Relaxed structures from a DFT study of Zn on Hf's site near the interface of amorphous HfO2 on amorphous InGaZn4O7

They can include metastable forms and reference structures, such as a clean host or a free molecule. Learned potentials proposed many of the starting structures, and made any amorphous part.

A periodic cell (Ga11Hf39In11O157Zn45), relaxed in r2SCAN:
263
Lattice="11 0 0 0 11 0 0 0 26.5684" pbc="T T T"
O 4.355 8.536 0.17
O 2.903 6.43 0.596
O 10.92 7.056 0.554
In 1.239 2.554 0.754
O 6.736 8.931 0.948
O 9.716 9.454 0.857
Zn 7.327 7.067 1.136
Zn 0.16 10.732 1.08
O 6.134 5.524 1.336
Zn 2.798 8.323 1.432
Zn 6.119 1.531 1.521
O 1.18 4.489 1.466
O 1.815 9.909 1.575
O 5.098 10.874 1.606
In 8.013 10.372 1.669
Zn 4.381 6.043 1.935
O 10.803 1.51 2.027
Zn 3.26 0.065 2.155
Zn 10.177 7.842 2.189
O 5.46 3.099 2.306
O 2.54 1.865 2.369
O 7.855 1.237 2.554
Zn 5.47 9.081 2.558
O 8.874 4.04 2.687
Zn 6.905 4.305 2.671
O 8.427 7.195 2.775
Ga 9.302 2.292 2.855
O 4.153 7.759 2.887
Zn 1.473 5.114 3.211
In 3.777 3.141 3.55
O 3.489 5.331 3.559
O 6.997 9.826 3.616
Zn 1.012 1.806 3.692
O 0.117 6.466 3.652
O 10.236 9.134 3.908
O 3.953 10.61 4.037
In 9.034 5.656 4.116
Zn 5.787 0.191 4.359
O 1.765 3.478 4.418
Zn 8.221 8.669 4.532
O 10.02 1.851 4.566
O 7.05 4.854 4.573
Ga 3.587 6.961 4.629
O 2.179 8.315 4.59
Zn 10.168 10.902 4.745
Ga 0.395 7.922 4.762
O 5.059 2.077 4.929
O 1.258 0.253 5.085
Ga 2.727 9.99 5.175
Zn 6.391 3.343 5.494
O 8.277 7.135 5.678
O 5.053 7.358 5.682
Zn 1.081 4.644 5.878
O 10.066 4.929 5.85
Zn 9.593 3.042 6.139
Zn 6.521 6.119 6.078
O 8.886 10.333 6.097
O 2.425 6.066 6.204
O 6.003 10.845 6.359
Ga 1.189 1.337 6.618
O 0.1 7.906 6.573
Zn 4.673 1.327 6.69
O 7.786 2.395 6.719
Zn 5.365 8.964 6.722
Ga 7.693 0.473 6.923
O 0.503 2.994 6.927
O 5.377 4.493 6.874
O 3.3 9.443 6.887
O 2.868 1.097 7.349
In 9.486 6.544 7.328
Zn 10.229 9.548 7.387
Zn 3.726 5.282 7.467
Zn 2.015 7.673 7.524
O 0.067 0.323 7.683
O 7.658 5.493 7.976
O 6.36 8.33 8.32
In 6.596 3.637 8.425
O 5.239 2.002 8.453
Ga 2.686 10.453 8.454
O 7.708 0.254 8.736
Zn 0.678 3.879 8.72
O 10.725 5.565 8.724
O 3.495 6.898 8.813
O 9.412 8.375 8.754
O 1.435 9.114 8.799
O 2.642 4.142 8.862
Zn 3.344 2.349 9.187
Ga 0.251 0.927 9.427
Zn 4.656 8.347 9.433
Zn 5.763 0.539 9.597
In 6.767 6.454 9.593
O 4.212 10.242 9.58
O 2.063 0.785 9.797
O 10.691 2.601 9.8
In 7.719 9.337 9.799
O 5.37 4.888 10.016
In 10.965 8.95 10.321
Zn 8.291 1.334 10.439
O 7.386 3.102 10.401
In 3.315 5.516 10.43
O 10.118 10.893 10.39
Ga 10.309 5.916 10.456
O 6.078 7.993 10.835
O 8.457 6.119 10.869
O 4.107 2.09 11.02
O 0.565 7.112 11.063
O 6.912 10.986 11.086
Zn 5.6 3.354 11.37
O 8.963 8.873 11.498
In 3.356 10.985 11.523
Zn 8.438 4.261 11.624
O 10.439 4.548 11.706
Zn 10.778 2.62 11.763
O 1.607 9.792 11.894
O 2.313 4.597 12.045
O 3.74 6.902 12.062
Zn 2.088 7.954 12.175
O 9.097 1.592 12.311
Zn 9.433 10.622 12.272
Zn 2.763 2.669 12.363
Zn 8.339 7.385 12.543
Ga 5.194 7.949 12.567
O 4.746 9.738 12.562
O 1.052 1.803 12.919
Zn 6.404 10.786 12.95
Zn 0.579 5.447 13.058
O 5.168 4.021 13.163
O 6.586 7.046 13.405
O 3.753 0.924 13.457
O 8.185 4.099 13.54
Zn 3.492 5.114 13.598
Zn 1.066 10.846 13.67
O 6.553 1.62 13.79
O 1.424 7.099 13.768
Ga 8.285 2.271 13.888
O 9.578 6.652 13.87
O 10.23 9.951 13.897
Zn 6.498 5.107 13.969
O 2.969 3.198 14.346
O 7.213 9.618 14.3
Zn 10.774 8.1 14.355
O 10.937 4.241 14.584
Zn 4.097 10.251 14.59
Hf 4.818 2.245 14.678
O 4.555 8.211 14.707
O 2.207 9.688 14.841
Hf 1.148 2.674 14.948
O 9.329 1.524 15.208
Hf 9.284 5.221 15.307
O 3.153 5.74 15.42
Hf 2.615 7.69 15.423
Hf 8.796 10.326 15.423
O 1.004 0.828 15.537
Hf 6.555 7.875 15.529
O 7.282 5.913 15.591
O 4.776 0.706 16.033
O 5.116 3.76 16.068
O 8.148 3.743 16.198
O 0.68 7.905 16.158
O 8.494 8.361 16.157
O 7.562 0.456 16.597
O 1.85 3.304 16.74
O 10.308 9.981 16.672
Hf 1.363 10.265 16.835
O 5.441 6.626 17.017
O 5.903 9.147 17.018
Hf 3.414 4.606 17.117
O 9.798 6.008 17.061
O 2.974 8.809 17.143
Hf 8.727 2.098 17.264
Hf 6.635 4.78 17.391
Hf 10.168 7.997 17.517
Hf 5.853 0.119 17.674
O 10.255 3.494 17.934
O 1.953 0.719 18.027
O 2.966 6.267 18.244
Hf 4.517 7.982 18.175
O 10.156 1.033 18.326
O 7.314 2.989 18.413
Hf 0.931 2.323 18.488
O 4.946 4.372 18.518
O 0.549 9.277 18.609
O 7.741 5.923 18.77
O 8.828 8.728 18.988
O 4.766 9.925 18.996
O 7.515 0.439 19.076
O 2.435 3.808 19.066
Hf 9.659 5.09 19.131
O 5.091 1.546 19.197
O 0.152 6.729 19.181
Hf 9.327 10.708 19.644
O 5.634 7.421 19.834
Hf 1.835 5.697 19.948
Hf 4.22 3.275 20.079
Hf 7.684 7.63 20.242
Hf 7.3 2.108 20.425
O 8.779 3.668 20.434
O 0.189 4.472 20.4
Hf 1.198 8.948 20.405
O 0.723 1.91 20.453
Hf 4.422 0.056 20.582
O 2.753 7.581 20.597
O 2.462 10.447 20.627
O 9.054 1.233 20.986
O 9.004 6.384 20.988
O 10.901 10.421 21.012
O 5.91 3.497 21.143
O 3.405 1.757 21.215
O 3.377 4.925 21.233
O 8.357 9.577 21.371
O 6.219 0.538 21.477
Hf 10.279 2.893 21.561
Hf 4.686 7.374 21.671
O 4.758 9.438 21.853
Hf 1.646 0.857 21.962
O 0.027 8.15 22.059
O 6.74 7.926 22.152
O 1.235 6.001 22.295
Hf 10.117 6.27 22.635
O 5.683 5.876 22.672
Hf 6.603 9.972 22.695
O 1.301 2.994 22.761
Hf 9.939 9.981 22.81
O 7.608 2.488 22.859
O 10.774 0.979 23.031
O 10.052 4.319 22.993
Hf 2.508 4.471 23.047
O 1.69 9.825 23.029
Hf 6.25 3.984 23.133
O 3.557 7.451 23.357
O 4.241 3.434 23.481
Hf 1.572 7.806 23.477
O 8.961 7.785 23.64
O 2.66 1.007 23.789
O 8.255 10.689 23.78
O 7.822 5.101 24.033
Hf 7.033 6.973 24.113
O 5.691 0.393 24.251
O 6.016 8.771 24.543
Hf 7.614 1.437 24.639
Zn 0.027 2.098 24.628
O 0.067 6.713 24.591
O 10.764 9.579 24.681
Hf 4.244 1.828 24.797
Zn 9.323 4.139 24.825
O 2.463 5.647 24.753
Hf 1.913 10.517 25
O 6.207 2.964 25.076
O 5.506 6.025 25.294
O 2.153 8.489 25.306
O 9.19 2.296 25.37
Hf 3.881 7.138 25.413
O 0.227 3.918 25.63
Hf 9.859 8.05 25.664
O 3.688 0.06 25.886
O 2.791 3.019 25.886
O 8.122 7.126 25.94
O 0.805 0.859 26.063
Hf 5.521 10.07 26.122
Hf 1.106 5.607 26.338
Zn 5.638 4.39 26.366
O 7.061 0.514 26.523
O 4.111 2.988 26.557

A periodic cell (Ga11Hf39In11O157Zn45), relaxed in r2SCAN:
263
Lattice="11 0 0 0 11 0 0 0 26.5684" pbc="T T T"
O 4.417 8.623 0.188
In 2.478 2.6 0.527
O 10.955 7.194 0.626
O 2.946 6.507 0.678
O 6.808 9.035 0.92
O 9.724 9.581 0.877
Zn 7.35 7.137 1.133
Zn 0.256 10.853 1.116
O 1.53 4.32 1.28
O 6.183 5.554 1.285
Zn 5.836 1.756 1.381
Zn 2.865 8.335 1.535
O 5.098 10.959 1.535
In 8.018 10.59 1.625
O 1.839 9.881 1.686
Zn 4.452 6.014 1.993
Zn 10.142 8.031 2.217
Zn 3.305 10.969 2.274
O 10.548 1.11 2.439
O 2.689 1.831 2.446
O 5.317 3.293 2.411
O 7.607 1.44 2.501
Zn 5.584 9.118 2.541
O 8.884 4.061 2.706
Zn 6.911 4.333 2.67
O 8.447 7.229 2.759
O 4.282 7.78 2.908
Ga 9.163 2.286 3
Zn 1.488 5.082 3.053
Zn 0.992 1.857 3.513
O 3.455 5.394 3.596
O 7.082 9.927 3.585
O 0.182 6.408 3.654
In 3.761 3.216 3.75
O 10.287 9.117 3.937
In 9.045 5.707 4.101
O 4.054 10.594 4.082
Zn 5.876 0.293 4.325
O 1.687 3.493 4.349
O 7.061 4.905 4.584
Ga 3.614 7.01 4.638
O 2.222 8.355 4.564
Zn 8.267 8.786 4.591
Zn 10.214 10.991 4.584
O 9.812 1.931 4.732
Ga 0.452 7.89 4.743
O 1.294 0.329 5.03
O 5.088 2.111 4.993
Ga 2.74 10.041 5.171
Zn 6.42 3.398 5.518
O 8.28 7.204 5.674
O 5.053 7.386 5.726
Zn 1.047 4.714 5.818
O 10.049 5.008 5.874
O 8.922 10.39 6.029
Zn 6.54 6.167 6.088
Zn 9.564 3.144 6.222
O 2.414 6.096 6.208
O 6.05 10.885 6.345
Ga 1.182 1.402 6.561
O 0.133 7.934 6.556
Zn 4.693 1.316 6.723
Zn 5.386 9.023 6.695
O 7.752 2.465 6.809
Ga 7.743 0.524 6.896
O 0.529 3.066 6.918
O 5.359 4.526 6.885
O 3.309 9.494 6.882
O 2.859 1.147 7.328
In 9.484 6.606 7.323
Zn 10.25 9.597 7.305
Zn 3.716 5.327 7.475
Zn 2.017 7.702 7.524
O 0.092 0.365 7.648
O 7.644 5.541 7.97
O 6.358 8.378 8.313
In 6.579 3.669 8.431
Ga 2.677 10.507 8.431
O 5.216 2.033 8.482
O 7.729 0.292 8.715
Zn 0.678 3.934 8.704
O 10.709 5.61 8.73
O 9.423 8.439 8.707
O 3.49 6.93 8.817
O 1.453 9.15 8.798
O 2.635 4.191 8.896
Zn 3.329 2.39 9.188
Ga 0.247 0.975 9.387
Zn 4.641 8.39 9.406
Zn 5.763 0.557 9.577
In 6.747 6.491 9.584
O 4.2 10.284 9.574
O 2.054 0.829 9.786
O 10.685 2.644 9.784
In 7.724 9.374 9.76
O 5.361 4.931 10.045
In 10.953 8.984 10.27
Zn 8.277 1.379 10.399
O 7.364 3.141 10.413
O 10.127 10.928 10.357
In 3.306 5.554 10.452
Ga 10.298 5.954 10.46
O 6.074 8.042 10.819
O 8.443 6.157 10.864
O 4.069 2.143 11.04
O 6.906 0.016 11.063
O 0.54 7.164 11.064
Zn 5.57 3.388 11.382
In 3.336 0.03 11.506
O 8.95 8.904 11.469
Zn 8.428 4.301 11.61
Zn 10.774 2.65 11.743
O 10.431 4.583 11.709
O 1.592 9.853 11.917
O 3.707 6.979 12.02
O 2.315 4.646 12.106
Zn 2.062 8.008 12.157
Zn 9.44 10.662 12.215
O 9.081 1.628 12.268
Zn 2.734 2.702 12.391
Zn 8.311 7.422 12.521
Ga 5.177 7.985 12.517
O 4.711 9.77 12.575
Zn 6.373 10.819 12.911
O 1.015 1.863 12.957
Zn 0.585 5.458 13.057
O 5.136 4.044 13.198
O 6.544 7.059 13.38
O 3.717 0.966 13.456
O 8.179 4.136 13.535
Zn 3.461 5.109 13.7
Zn 1.054 10.901 13.679
O 6.527 1.643 13.771
Ga 8.256 2.305 13.828
O 1.401 7.133 13.754
O 9.528 6.688 13.879
O 10.207 9.994 13.854
Zn 6.492 5.128 13.952
Zn 10.746 8.14 14.279
O 7.144 9.61 14.254
O 2.943 3.218 14.396
O 10.922 4.297 14.618
Zn 4.069 10.277 14.576
Hf 4.793 2.258 14.692
O 4.5 8.207 14.714
O 2.182 9.75 14.89
Hf 1.122 2.721 14.999
O 9.297 1.548 15.145
Hf 9.269 5.268 15.332
Hf 8.726 10.363 15.328
Hf 2.563 7.728 15.412
O 3.073 5.769 15.52
Hf 6.49 7.868 15.485
O 0.953 0.871 15.573
O 7.251 5.927 15.597
O 4.746 0.695 16.014
O 5.07 3.761 16.11
O 0.607 7.971 16.114
O 8.444 8.382 16.086
O 8.144 3.777 16.197
O 7.516 0.477 16.52
O 10.203 10.052 16.615
O 1.815 3.335 16.803
Hf 1.278 10.294 16.852
O 5.386 6.554 17.031
O 5.862 9.105 16.981
O 9.796 6.038 17.124
Hf 8.734 2.085 17.177
Hf 3.393 4.631 17.222
O 2.878 8.74 17.203
Hf 6.597 4.734 17.394
Hf 10.042 8.053 17.399
Hf 5.836 0.065 17.644
O 10.223 3.508 17.912
O 1.868 0.728 18.076
Hf 4.48 7.915 18.177
O 10.106 1.058 18.328
O 7.256 2.86 18.321
Hf 0.868 2.354 18.543
O 3.011 6.236 18.46
O 4.937 4.295 18.59
O 0.32 9.333 18.571
O 7.7 5.818 18.821
O 8.737 8.602 18.936
O 7.471 0.253 18.994
O 4.739 9.861 18.959
O 2.432 3.753 19.125
O 5.088 1.471 19.209
Hf 9.644 5.039 19.201
O 0.304 6.8 19.408
Hf 9.333 10.569 19.535
O 5.603 7.405 19.856
Hf 4.179 3.177 20.136
Hf 1.83 5.54 20.173
Hf 7.228 1.977 20.262
Hf 7.663 7.553 20.27
Hf 1.038 8.635 20.296
O 8.732 3.555 20.373
O 0.155 4.373 20.399
O 0.635 1.879 20.533
O 2.428 10.159 20.527
Hf 4.364 10.941 20.549
O 8.957 1.063 20.864
O 2.673 7.442 20.914
O 10.879 10.233 20.931
O 9.03 6.332 21.023
O 3.278 1.604 21.148
O 5.927 3.364 21.132
O 8.361 9.5 21.309
O 6.181 0.509 21.413
O 3.277 4.64 21.428
Hf 10.044 2.611 21.631
Hf 4.705 7.384 21.723
Hf 1.535 0.53 21.764
O 4.753 9.432 21.897
O 10.994 8.002 22.059
O 6.749 7.941 22.181
O 1.201 5.827 22.449
O 5.779 5.85 22.606
Hf 6.674 10.001 22.642
O 7.92 2.559 22.772
Hf 10.023 6.294 22.785
Hf 9.97 9.912 22.817
O 10.762 0.882 22.862
Hf 6.441 4.024 23.005
O 1.5 9.712 23.001
O 0.558 3.418 23.136
O 10.288 4.161 23.087
Hf 2.497 4.396 23.374
O 3.686 7.391 23.449
Hf 1.674 7.694 23.399
O 4.479 3.48 23.532
O 2.527 0.914 23.572
O 8.226 5.39 23.635
O 8.985 8.014 23.69
O 8.289 10.76 23.668
O 5.758 0.629 24.162
Hf 7.061 7.076 24.156
O 6.147 8.928 24.524
Hf 7.763 1.472 24.632
Hf 4.11 1.745 24.556
O 0.092 6.909 24.597
O 2.422 5.757 24.836
O 10.72 9.803 24.822
Hf 1.789 10.509 24.941
O 2.305 3.075 24.992
O 6.896 3.432 25.031
Zn 8.98 4.125 25.042
Zn 0.286 2.476 25.113
O 2.202 8.531 25.231
O 9.424 2.161 25.292
O 5.571 6.114 25.268
Hf 3.897 7.197 25.529
O 3.667 0.014 25.691
Hf 9.879 8.194 25.727
O 10.725 4.402 25.78
O 8.178 7.131 25.928
Hf 5.545 10.177 26.111
O 1.111 1.004 26.271
Zn 5.73 4.364 26.313
O 7.128 0.569 26.421
O 4.551 2.643 26.41
Hf 1.014 5.694 26.409

A periodic cell (Ga11Hf39In11O157Zn45), relaxed in r2SCAN:
263
Lattice="11 0 0 0 11 0 0 0 26.5684" pbc="T T T"
O 4.385 8.547 0.196
In 2.041 2.566 0.448
O 2.913 6.407 0.583
O 0.166 7.255 0.586
O 9.704 9.465 0.884
O 6.763 8.921 0.971
Zn 7.334 7.012 1.116
Zn 0.194 10.751 1.115
O 1.315 4.312 1.313
O 6.104 5.493 1.298
Zn 2.719 8.243 1.371
Zn 6.069 1.548 1.479
O 1.843 9.871 1.606
O 5.124 10.835 1.61
In 8.034 10.39 1.731
Zn 4.368 6.021 1.934
O 5.382 3.124 2.232
Zn 10.186 7.839 2.188
Zn 3.294 10.95 2.227
O 10.562 1.076 2.398
O 2.61 1.786 2.351
Zn 6.885 4.279 2.64
Zn 5.489 9.008 2.582
O 7.644 1.199 2.732
O 8.477 7.073 2.685
O 8.827 3.923 2.77
O 4.134 7.731 2.882
Ga 9.181 2.175 3.052
Zn 1.447 5.033 3.063
Zn 0.987 1.79 3.535
O 3.454 5.298 3.543
In 3.768 3.128 3.585
O 0.153 6.38 3.648
O 7.019 9.729 3.624
O 10.239 9.056 3.924
In 9.019 5.619 4.101
O 4.03 10.571 4.064
Zn 5.889 0.224 4.294
O 1.709 3.426 4.335
O 6.999 4.87 4.544
Ga 3.57 6.936 4.618
O 2.185 8.309 4.595
Zn 10.238 10.899 4.634
Zn 8.271 8.752 4.695
O 9.907 1.844 4.761
Ga 0.416 7.852 4.75
O 5.074 2.088 4.918
O 1.29 0.257 5.041
Ga 2.744 9.986 5.168
Zn 6.397 3.359 5.506
O 8.269 7.117 5.677
O 5.033 7.354 5.676
Zn 1.066 4.638 5.8
O 10.052 4.942 5.861
Zn 6.506 6.128 6.055
O 8.911 10.316 6.055
Zn 9.582 3.078 6.23
O 2.423 6.042 6.175
O 6.043 10.856 6.316
Ga 1.181 1.359 6.555
O 0.114 7.881 6.566
Zn 4.683 1.301 6.667
Zn 5.376 8.977 6.679
O 7.754 2.418 6.776
Ga 7.731 0.479 6.896
O 0.548 3.027 6.925
O 5.376 4.505 6.884
O 3.317 9.444 6.883
O 2.864 1.099 7.308
In 9.486 6.541 7.326
Zn 10.273 9.553 7.353
Zn 3.714 5.282 7.46
Zn 2.015 7.673 7.509
O 0.063 0.352 7.646
O 7.667 5.485 7.992
O 6.36 8.34 8.297
O 5.221 1.995 8.446
In 6.591 3.631 8.427
Ga 2.686 10.473 8.426
O 7.722 0.254 8.714
Zn 0.695 3.9 8.71
O 10.729 5.577 8.731
O 9.421 8.394 8.732
O 3.481 6.907 8.803
O 1.422 9.14 8.768
O 2.655 4.156 8.878
Zn 3.344 2.354 9.173
Ga 0.252 0.947 9.389
Zn 4.653 8.357 9.393
Zn 5.772 0.528 9.563
In 6.765 6.457 9.586
O 4.205 10.25 9.569
O 2.065 0.803 9.772
O 10.694 2.618 9.786
In 7.726 9.341 9.772
O 5.37 4.899 10.034
In 10.961 8.965 10.294
Zn 8.292 1.338 10.425
O 7.379 3.103 10.41
In 3.319 5.532 10.435
O 10.13 10.913 10.376
Ga 10.309 5.927 10.459
O 6.072 8.008 10.813
O 8.456 6.132 10.873
O 4.09 2.108 11.03
O 0.556 7.136 11.062
O 6.911 10.991 11.066
Zn 5.593 3.361 11.379
In 3.357 0.003 11.504
O 8.962 8.889 11.485
Zn 8.436 4.27 11.619
Zn 10.773 2.624 11.746
O 10.438 4.557 11.709
O 1.612 9.816 11.895
O 2.314 4.62 12.062
O 3.732 6.928 12.057
Zn 2.076 7.972 12.169
O 9.093 1.598 12.305
Zn 9.446 10.632 12.257
Zn 2.751 2.687 12.361
Zn 8.341 7.4 12.534
Ga 5.197 7.965 12.539
O 4.75 9.758 12.564
O 1.043 1.823 12.922
Zn 6.417 10.802 12.933
Zn 0.575 5.454 13.06
O 5.164 4.037 13.179
O 6.58 7.067 13.398
O 3.737 0.93 13.466
O 8.184 4.11 13.54
Zn 3.486 5.121 13.625
Zn 1.068 10.866 13.667
O 6.543 1.632 13.785
O 1.415 7.113 13.765
Ga 8.279 2.28 13.879
O 9.565 6.663 13.876
O 10.228 9.967 13.894
Zn 6.502 5.128 13.961
O 2.967 3.203 14.342
O 7.212 9.63 14.294
Zn 10.761 8.112 14.353
O 10.931 4.256 14.594
Zn 4.098 10.261 14.576
Hf 4.815 2.264 14.691
O 4.547 8.23 14.711
O 2.202 9.709 14.844
Hf 1.143 2.691 14.955
O 9.318 1.536 15.205
Hf 9.274 5.232 15.315
Hf 2.608 7.704 15.411
Hf 8.788 10.342 15.418
O 0.998 0.844 15.543
O 3.135 5.753 15.451
Hf 6.554 7.891 15.524
O 7.275 5.928 15.593
O 4.77 0.711 16.028
O 5.099 3.767 16.094
O 8.132 3.754 16.202
O 0.668 7.921 16.155
O 8.492 8.375 16.158
O 7.545 0.467 16.587
O 1.847 3.328 16.74
O 10.305 9.989 16.666
Hf 1.359 10.271 16.839
O 5.426 6.619 17.017
O 5.903 9.151 17.013
O 9.796 6.014 17.075
O 2.96 8.8 17.142
Hf 3.406 4.636 17.17
Hf 8.706 2.102 17.262
Hf 6.62 4.787 17.403
Hf 10.164 8.005 17.529
Hf 5.841 0.131 17.679
O 10.229 3.49 17.946
O 1.954 0.732 18.018
Hf 4.518 7.983 18.17
O 10.147 1.018 18.288
O 2.982 6.28 18.333
O 7.312 3.008 18.425
Hf 0.915 2.336 18.479
O 4.941 4.371 18.555
O 0.537 9.29 18.61
O 7.733 5.94 18.786
O 8.826 8.741 18.996
O 4.744 9.932 18.976
O 7.518 0.454 19.067
O 2.42 3.803 19.074
O 5.086 1.55 19.201
Hf 9.652 5.107 19.152
O 0.149 6.74 19.218
Hf 9.325 10.721 19.663
O 5.639 7.458 19.831
Hf 1.825 5.662 20.045
Hf 4.18 3.283 20.127
Hf 7.69 7.635 20.251
O 0.648 1.839 20.399
Hf 7.287 2.131 20.423
O 0.172 4.44 20.39
Hf 1.168 8.924 20.413
O 8.757 3.707 20.465
Hf 4.415 0.051 20.574
O 2.454 10.414 20.626
O 2.716 7.57 20.72
O 9.048 1.26 20.971
O 9.021 6.403 21.009
O 10.895 10.409 21.041
O 3.397 1.723 21.225
O 5.891 3.495 21.163
O 3.317 4.853 21.298
O 8.372 9.604 21.384
O 6.222 0.568 21.469
Hf 10.262 2.901 21.596
Hf 4.686 7.406 21.674
Hf 1.607 0.843 21.942
O 4.793 9.475 21.851
O 0.048 8.124 22.083
O 6.757 7.95 22.16
O 1.217 5.946 22.304
O 1.27 2.943 22.49
O 5.658 5.903 22.632
Hf 10.088 6.28 22.699
Hf 6.648 10.012 22.682
O 7.634 2.535 22.858
Hf 9.976 9.963 22.87
O 10.775 0.981 23.078
Hf 6.231 4.033 23.121
O 10.143 4.306 23.102
O 1.633 9.846 23.05
Hf 2.372 4.379 23.186
O 3.667 7.564 23.395
Hf 1.658 7.759 23.448
O 4.192 3.463 23.491
O 8.973 7.859 23.667
O 2.603 1.081 23.818
O 7.868 5.2 23.829
O 8.29 10.74 23.778
Hf 7.025 7.027 24.102
O 5.783 0.418 24.234
O 0.117 6.823 24.547
Hf 7.686 1.497 24.638
O 6.058 8.818 24.554
Hf 4.31 1.768 24.675
Zn 0.096 2.124 24.688
O 2.442 5.834 24.696
O 10.745 9.669 24.796
Zn 9.169 4.272 24.904
O 6.246 3.003 25.033
Hf 1.891 10.51 25.005
O 1.296 3.623 25.173
O 9.281 2.394 25.337
O 5.526 5.984 25.26
O 2.2 8.53 25.286
Hf 3.915 7.147 25.434
Hf 9.915 8.069 25.718
O 3.732 0.03 25.809
O 8.11 7.207 25.938
Hf 5.551 10.078 26.132
O 0.942 0.918 26.195
O 3.986 2.857 26.326
O 10.07 5.089 26.293
Hf 1.033 5.537 26.26
Zn 5.457 4.281 26.399
O 7.091 0.558 26.549
